Computed values

| crystal | space group | case | theory | remark | highest Γ-point phonon frequency [cm^-1] |
|---|---|---|---|---|---|
| Ga<sub>3</sub>AlAs<sub>4</sub> | Amm2, orthorhombic | - | r2SCAN meta-GGA | without LO-TO splitting | 368 |
| HfV<sub>5</sub>C<sub>3</sub>N<sub>3</sub> | P3m1, trigonal | - | MACE-MPA-0 (machine-learned potential) | without LO-TO splitting | 626 |
| MgCd<sub>4</sub>S<sub>2</sub>Te<sub>3</sub> | R3m, rhombohedral | - | PET-MAD-S 1.6 (machine-learned potential) | without LO-TO splitting | 360 |
| SnTiSe2Te2 | P2/m | - | r²SCAN+rVV10 | without LO-TO splitting | 259 |
| Cd5Sn3Se8 | R-3m | +3% biaxial strain in the (0001) plane | PET-OMat-S (machine-learned potential) | without LO-TO splitting | 136 |
| CsAgO<sub>2</sub> | C2/c, monoclinic | - | SevenNet-l3i5 (machine-learned potential) | without LO-TO splitting | 560 |
| 1T-TiS<sub>2</sub> | - | +3.6% shear, axes [1-100] and [11-20] | vdW-DF-cx | without LO-TO splitting | 377 |
| Cd2Zn3S4Se | I-4m2 | on the lattice of Mg2Zn3S4Se | r2SCAN meta-GGA | without LO-TO splitting | 330 |